monoclinic hafnium dioxide (P21/c), vacancy on the hafnium sublattice neighboring a sulfur dopant on an oxygen site (V_Hf–S_O) / HSE06 (remark: S_O–v_Hf(0) can rearrange into a lower defect; S_O–v_Hf can rearrange into a lower defect; v_Hf(-4) may not be converged) / binding energy of the complex for Fermi energy at mid-gap (positive = bound): 4.08 eV